Computed values

Calculations on In2AlAs3 (Imm2) with PET-OMat-S (machine-learned potential) yield a V/N of 27.4 Å3/atom.

With HSE06 hybrid DFT, we obtain for Cu5ClBr4 (I4/mmm) a calculated bandgap of 1.88 eV.

With GW (G0W0@LDA), we obtain for InGa2P3 (P3m1) (-3.6% equibiaxial strain in (11-20), other strain components zero) a calculated bandgap of 1.62 eV.

With PET-OMAD-S (machine-learned potential), we obtain for Zr3Ti4N7 (C2/m) a formation energy from the elements of -1.91 eV per atom.